Calculations on gaseous CoCl2(PH3) (name: dichloro(phosphine)cobalt) with CCSD(T)//ωB97X-D3(BJ) (remark: not checked against measurements) yield a vertical IE of 9.40 eV, an E(neutral) − E(anion) with both at the neutral equilibrium geometry of 1.92 eV, an adiabatic EA of 2.17 eV and a vertical detachment energy (VDE) of the anion of 2.53 eV. With ωB97M-V//ωB97X-D3(BJ), we obtain for gaseous Y(NH2)3 (name: triamidoyttrium) (remark: not checked against measurements) a vertical IE of 8.73 eV, an adiabatic ionisation energy of 8.08 eV, an adiabatic EA of 0.12 eV and a vertical detachment energy (VDE) of the anion of 0.38 eV. Calculations on gaseous NbOF3 (name: trifluorooxoniobium) with ωB97M-V//ωB97X-D3(BJ) (remark: not checked against measurements) yield a vertical IE of 13.10 eV, an adiabatic ionisation energy of 12.12 eV, an E(neutral) − E(anion) with both at the neutral equilibrium geometry of 0.10 eV, an adiabatic EA of 1.17 eV and a vertical detachment energy (VDE) of the anion of 2.19 eV. Calculations on gaseous Ga(O)Me (name: methyloxogallium) with r²SCAN-D4//ωB97X-D3(BJ) (remark: not checked against measurements) yield a vertical IE of 9.55 eV, an adiabatic ionisation energy of 9.26 eV, an adiabatic EA of 0.61 eV and a vertical detachment energy (VDE) of the anion of 1.48 eV.